{"compound": "HfTe", "space_group": "P4/nmm", "system": "Bi substituting for Hf, 1 in 16", "method": "r2SCAN+D3(BJ)", "lattice constant a [Å]": 3.720, "lattice constant c [Å]": 7.361, "mean distance from the doped site to its 9 nearest neighbours [Å]": 3.155, "change in volume per atom [%]": 3.375}
{"compound": "ordered In0.75Ga0.25Te0.5Se0.5", "space_group": "P3m1", "system": "Bi_{Se} (site 4 of 4), 1 in every 12 substituted", "method": "r2SCAN+D3(BJ)", "lattice constant a [Å]": 4.137, "lattice constant c [Å]": 33.88, "mean distance from the doped site to its 3 nearest neighbours [Å]": 2.749, "change in volume per atom [%]": 0.517}
{"compound": "VBa3O6", "space_group": "Cmc21", "system": "Cs_{Ba} (7-fold site), 16.7% Cs doping", "method": "r2SCAN", "lattice constant a [Å]": 10.89, "lattice constant b [Å]": 13.96, "lattice constant c [Å]": 5.397, "mean distance from the doped site to its 7 nearest neighbours [Å]": 3.220, "change in volume per atom [%]": 3.838}
{"compound": "Sc6YSe7S", "space_group": "P-4m2", "system": "middle pair", "method": "r2SCAN", "lattice constant a [Å]": 7.692, "lattice constant c [Å]": 10.87, "shortest distance between the two S atoms [Å]": 5.436}
{"compound": "HfZrCoAs", "system": "(100) film, about 10 Å thick (on the ordered crystal's own axes)", "method": "PBEsol", "lattice constant a [Å]": 3.650, "lattice constant b [Å]": 7.465, "mean distance to the nearest neighbour [Å]": 2.511, "height between the outermost atoms [Å]": 8.633}
{"compound": "AgGa6", "space_group": "P4/mmm", "method": "r2SCAN", "lattice constant a [Å]": 3.978, "lattice constant c [Å]": 8.071}
{"compound": "Zn2CuP2O8", "space_group": "P-1", "system": "Hg_{Zn}, 1 in every 4 substituted", "method": "PBEsol", "lattice constant a [Å]": 4.870, "lattice constant b [Å]": 5.296, "lattice constant c [Å]": 6.628, "mean distance from the doped site to its 5 nearest neighbours [Å]": 2.269, "change in volume per atom [%]": 4.532}
{"compound": "Sn3VS4Se4", "space_group": "P2/m", "system": "Te_{S} (next to 3 Sn), 1 in every 8 substituted", "method": "r2SCAN+D3(BJ)", "lattice constant a [Å]": 6.450, "lattice constant b [Å]": 3.699, "lattice constant c [Å]": 12.12, "mean distance from the doped site to its 3 nearest neighbours [Å]": 2.872, "change in volume per atom [%]": 2.655}
{"compound": "chalcopyrite magnesium germanium diarsenide", "method": "r2SCAN", "lattice constant a [Å]": 5.957, "lattice constant c [Å]": 11.10}
{"compound": "KCsS", "space_group": "P4/nmm", "method": "HSE06", "lattice constant a [Å]": 5.142, "lattice constant c [Å]": 8.265, "density [g/cm³]": 3.101, "mean distance to the nearest neighbour [Å]": 3.247, "shortest distance between two atoms [Å]": 3.163}
{"compound": "InAuNi4", "space_group": "F-43m", "system": "Zn_{Au}, 1 in every 4 substituted", "method": "r2SCAN", "remark": "not the ground state; doubtful", "lattice constant a [Å]": 6.767, "mean distance from the doped site to its 16 nearest neighbours [Å]": 2.813, "change in volume per atom [%]": -0.636}
{"compound": "In3Ir2Ti3", "space_group": "P-62m", "system": "Mo_{Ti}, 1 in every 9 substituted", "method": "r2SCAN", "lattice constant a [Å]": 7.361, "lattice constant c [Å]": 2.990, "mean distance from the doped site to its 12 nearest neighbours [Å]": 2.893, "change in volume per atom [%]": -0.360}
{"compound": "Ga4In2PSb5", "space_group": "P3m1", "system": "As_{Sb} (site 1 of 5), 1 in every 20 substituted", "method": "r2SCAN", "lattice constant a [Å]": 4.334, "lattice constant c [Å]": 21.52, "mean distance from the doped site to its 4 nearest neighbours [Å]": 2.594, "change in volume per atom [%]": -0.951}
{"compound": "In8N3As5", "space_group": "I-4m2", "system": "Se_{As} (site 1 of 2), 1 in every 10 substituted", "method": "r2SCAN", "lattice constant a [Å]": 8.045, "lattice constant c [Å]": 11.44, "mean distance from the doped site to its 4 nearest neighbours [Å]": 2.707, "change in volume per atom [%]": 0.419}
{"compound": "ZrTi2Pt3Si3", "space_group": "P3m1", "system": "Ga substituting for Si (site 1 of 3), 1 in 12", "method": "r2SCAN", "lattice constant a [Å]": 4.207, "lattice constant c [Å]": 10.37, "mean distance from the doped site to its 4 nearest neighbours [Å]": 2.609, "change in volume per atom [%]": 0.498}
{"compound": "Tb2Mo3Si4", "space_group": "P21/c", "method": "PBEsol", "lattice constant a [Å]": 6.795, "lattice constant b [Å]": 6.829, "lattice constant c [Å]": 6.691, "density [g/cm³]": 8.138, "mean distance to the nearest neighbour [Å]": 2.582, "β of the conventional cell [°]": 109.3}